{"formula": "reaction ZrCl₃(OAc)(g) + e⁻ → ZrCl₂(OAc)⁻(g) + Cl(g)", "xc": "ωB97M-V//ωB97X-D3(BJ)", "remark": "not checked against measurements; a ground state's spin is unsure; spin-contaminated", "Eth (thermochemical, 0 K) [eV]": 3.71}
{"formula": "Al(N(CH₃)₂)Cl₂ adsorbate on Al₃Sc(111) with mixed Al/Sc termination", "xc": "rev-vdW-DF2", "ZPE change on adsorption [eV]": 0.02, "adsorption-induced work function shift Δφ for a surface area of 1.16 nm² per adsorbate [eV]": 0.07, "highest harmonic vibrational frequency of the adsorbate [1/cm]": 3020}
{"formula": "C adatom on fcc Rh(100), one per surface cell", "case": "116 Å² surface supercell", "xc": "r²SCAN", "mean Rh-C bond length between added atoms and substrate [angstrom]": 2.01}
{"formula": "2H-MoS2", "sg": "P63/mmc", "case": "P on S's site next to interstitial H, 2H polytype, at the measured lattice, charge 0, C3v symmetry, local vibrational mode: the highest of 2, mainly a stretch of P-H", "xc": "r²SCAN", "mode frequency (harmonic) [1/cm]": 2483, "harmonic frequency with the defect's H replaced by D [1/cm]": 1784}
{"formula": "[Ni(C₆H₈N₃O₂)(H₂O)₃]⁺(aq)", "case": "octahedral, triplet, ligand bound by 1 amine N, 1 carboxyl O and 1 ring N, protonated at ring N; ligand, in any protonation state: L-histidinate", "xc": "B3LYP-D4/C-PCM with no outer waters", "highest harmonic frequency [1/cm]": 3828}
{"formula": "β-Ga₂O₃", "case": "H–Fe complex (Hᵢ–Fe_Ga), charge +1, spin 5/2, on the Ga site with 6 O at a mean 2.00 Å, about Cs symmetry, nucleus: Ga with 4 O at 1.83 to 1.85 Å, 3.31 Å from the atom with the most spin, mean of 2 alike", "xc": "HSE", "remark": "the isotropic part lacks core polarization", "gallium-69 contact hyperfine constant [MHz]": 5.84, "Ga-69 dipolar hyperfine constant A_dip (A∥ = A_iso + 2A_dip) [MHz]": 0.85}
{"formula": "diamond (C)", "case": "Fe interstitial (Feᵢ), q = +1, 1 unpaired spin, defect density 1e20 cm⁻³, without phonon-carrier scattering", "xc": "HSE06 (partly with r2SCAN force constants) + T-matrix and Boltzmann transport", "remark": "the same calculation in r2SCAN missed its lab check on dopants that give free carriers; leaves out scattering by the defect's spin or reorientation; from a small supercell, whose images affect the defect strongly", "mean inverse phonon lifetime at 4 THz from defect-induced force-constant changes alone [ns⁻¹]": 5.9, "mean inverse phonon lifetime at 6 THz from defect-induced force-constant changes alone [ns⁻¹]": 65, "mean inverse phonon lifetime at 8 THz from defect-induced force-constant changes alone [ns⁻¹]": 390, "mean inverse phonon lifetime at 12 THz from defect-induced force-constant changes alone [ns⁻¹]": 180, "mean inverse phonon lifetime at 16 THz from defect-induced force-constant changes alone [ns⁻¹]": 190, "mean inverse phonon lifetime at 24 THz from defect-induced force-constant changes alone [ns⁻¹]": 200}
{"formula": "MgO", "case": "Pt interstitial (Ptᵢ)", "xc": "G0W0 from r2SCAN + r2SCAN relaxation energies", "remark": "a lower state may be missing; the guest may have taken a host atom's site; spin-orbit coupling matters here, and is left out; less sure for a partly filled d or f shell; an unsure finite-size correction; the host's gap may be too narrow; not converged with the cell's size; not checked against measurements", "transition level (4+/2+) above Ev [eV]": 1.13}
{"formula": "monoclinic ZrO2", "sg": "P21/c", "case": "Ru on Zr's site, net spin 1 μB at charge -3 and 0 μB at charge -4, in a metastable form at charge -3", "xc": "r²SCAN", "remark": "one charge is never the lowest (negative U); this method missed its lab check", "transition level (3-/4-) above Ev [eV]": 3.71, "transition level (3-/4-) below Ec [eV]": 0.44}
{"formula": "Be₁₂Co", "sg": "I4/mmm", "case": "crystal structure from r2SCAN", "xc": "r2SCAN + Boltzmann transport with a constant relaxation time", "remark": "this method missed its lab check on Hall coefficients for a constant mean free path", "ordinary Hall coefficient R0 at 295 K in a weak field parallel to a (negative for electron-like carriers) [×10⁻¹⁰ m³/C]": 7.12, "normal Hall coefficient at 295 K in a weak magnetic field parallel to c (negative for n-type conduction) [×10⁻¹⁰ m³/C]": -1.16, "ordinary RH at 295 K (low-field limit, directional average, negative if electron-like) [×10⁻¹⁰ m³/C]": 4.36}
{"formula": "gas-phase proton-transfer reaction Al(C₂H₅)₃ + N₂H₄ → Al(NH₂NH)(C₂H₅)₂ + C₂H₆", "xc": "r2SCAN-D4//ωB97X-D3(BJ)", "remark": "the same calculation in ωB97M-V missed its lab check on activation energies", "enthalpic barrier at 298 K from infinitely separated reactants along the singlet reaction path [kJ mol⁻¹]": -9.6}
{"formula": "the reaction COOH* → CO* + OH* on Ru(10-15)", "xc": "harmonic transition-state theory on optB88-vdW//rev-vdW-DF2", "remark": "the same calculation in rev-vdW-DF2 missed its lab check on barriers", "log10 k_fwd (s⁻¹) at 200 °C": 10.2, "log10 k_fwd (s⁻¹) at 300 °C": 10.8, "log10 k_fwd (s⁻¹) at 400 °C": 11.2, "log₁₀(k_−1/s⁻¹), reverse step, per site with θ = 1 for each reacting adsorbate, T = 300 °C": 0.2}